Computed values

According to ωB97M-V//r2SCAN+rVV10, the reaction O-H* + MgCp2 → O-Mg(C5H5)* + CpH (first ligand exchange) on α-cristobalite SiO2(101) surface with a single-silanol density of 4.9 nm⁻² (1.63 nm² cell) (remark: r2SCAN+rVV10 missed its lab check on barriers) has a forward reaction barrier from the adsorbed state of 0.48 eV, a ΔE_TS with reactants at infinite separation as reference of -0.35 eV, an energy barrier of the reverse surface reaction, from adsorbed products of 0.75 eV and an overall energy barrier including desorption (largest rise from any state to a later one) of 0.70 eV.
At the RPBE//r2SCAN+rVV10 level, the reaction H* + H* → H2(g) (recombinative desorption) at neighbouring atoms of two dimers in one row (Si-H and Si-H) on H-covered Si(001)-2×1 with one P atom in place of the first atom's dimer partner (no H on P, 2.36 nm² cell) (remark: r2SCAN+rVV10 missed its lab check on barriers) shows an E_a of 2.13 eV, an energy barrier of the reverse surface reaction, from adsorbed products of 0.01 eV and an overall energy barrier including desorption (largest rise from any state to a later one) of 2.13 eV.
According to rev-vdW-DF2//r2SCAN+rVV10, the reaction PhNMe2 → C8H10N* + H* (by C-H scission; PhNMe2 = N,N-dimethylaniline) on bare Cu(111) (0.88 nm² cell) (remark: r2SCAN+rVV10 missed its lab check on barriers) has a transition-state energy relative to the adsorbed state of 1.12 eV and a ΔE‡ relative to the separated reactants of 0.16 eV.
At the rev-vdW-DF2//r2SCAN+rVV10 level, the ligand transfer F* + BCl3 → Cl* + BFCl2, which hands Cl to a top Mg atom (originally bonded to 5 F) on MgF2(110) (1.58 nm² cell) (remark: r2SCAN+rVV10 missed its lab check on barriers; no saddle was found; the ligand ends on another atom) shows an intrinsic barrier from the adsorbed state of 0.46 eV.
At the optB88-vdW//r2SCAN+rVV10 level, the reaction Ta(NMe2)5 → Ta(NMe2)4* + NMe2* (Ta(NMe2)5 = pentakis(dimethylamido)tantalum) on bare (0001) face of ruthenium (1.01 nm² cell) (remark: r2SCAN+rVV10 missed its lab check on barriers; crowded by its periodic images) shows a transition-state energy relative to the adsorbed state of 0.05 eV and a ΔE‡ relative to the separated reactants of -1.54 eV.
According to RPBE//r2SCAN+rVV10, the reaction BH3(g) → BH2* + H* (dissociative adsorption) at facing atoms of two dimer rows (bare Si and bare Si) on clean Si(001)-(2×1) surface (2.36 nm² cell) (remark: r2SCAN+rVV10 missed its lab check on barriers; the path was followed in a higher electronic state) has a forward reaction barrier from the adsorbed state of 0.72 eV, a ΔE_TS with reactants at infinite separation as reference of -0.35 eV and a reverse reaction barrier of 1.48 eV.
According to r2SCAN+rVV10, the reaction Zn (adatom) + In (top layer) → Zn (top layer) + In (adatom) (an adatom's exchange into the top layer) on clean InN(10-10) surface (1.61 nm² cell) (remark: not checked against measurements) has an E_a of 0.89 eV and a reverse reaction barrier of 1.56 eV.
According to HSE06-D3(BJ)//r2SCAN+rVV10, the reaction Ge (second layer) + Si (top layer) → Ge (top layer) + Si (second layer) (direct exchange between the top two layers; the two bonded atoms swap places directly, with no adatom or vacancy to help) on clean Si(001)-2×1, strained by +3.0% in its plane (2.51 nm² cell) (remark: not checked against measurements; a bare dimer is flat rather than buckled in some state; a higher saddle may lie on the way; a structure isn't fully relaxed; its electronic state is in doubt; on this stretched face a flat dimer may be lower; other bonds change too) has an E_a of 1.84 eV and a reverse barrier from an intermediate of 2.09 eV.
At the RPBE//r2SCAN+rVV10 level, the etch step *WCl4 + *Cl → WCl5(g) (the W is an adatom, and takes Cl from the terrace) on W(110) with 3.5 Cl/nm² on the terrace (1.13 nm² cell) (remark: not checked against measurements) shows an activation barrier relative to the initial state of 0.86 eV and a reverse barrier from an intermediate of 0.33 eV.
At the r2SCAN+rVV10 level, the reaction Mo(NtBu)2(NMe2)2 → C12H29MoN4* + H* (by C-H scission, with the H going to the surface's N; Mo(NtBu)2(NMe2)2 = bis(tert-butylimido)bis(dimethylamido)molybdenum) on bare TiN(100) (1.78 nm² cell) (remark: this method missed its lab check on barriers; other bonds change too) shows a transition-state energy relative to the adsorbed state of 1.92 eV and a ΔE‡ relative to the separated reactants of -2.46 eV.
At the r2SCAN+rVV10 level, the reaction Si-N + H2O → Si-OH + H-N of one molecule with one Si-N bond in SiBCN (amorphous, 8 at% H, model formula Si28B24N54C8H10) (at the bond with the lowest transition state found) (remark: barely checked against measurements; the glass is a bond-switching model; this glass's gap and easiest reactions may be those of defects; probably about 0.2 eV too low, to judge by coupled cluster on molecules; the molecule may have easier ways to react) shows an energy barrier relative to the most stable pre-reaction complex at the bond of 0.23 eV.
At the ωB97M-V//r2SCAN+rVV10 level, the reaction N-H* + ZrCl4 → N-ZrCl3* + HCl (first ligand exchange) on β-Si3N4(0001) terminated with 6.0 NH2 and 6.0 NH groups per nm² (1.50 nm² cell) (remark: r2SCAN+rVV10 missed its lab check on barriers; a higher saddle may lie on the way; other bonds change too) shows a forward reaction barrier from the adsorbed state of 0.94 eV and an overall energy barrier including desorption (largest rise from any state to a later one) of 1.16 eV.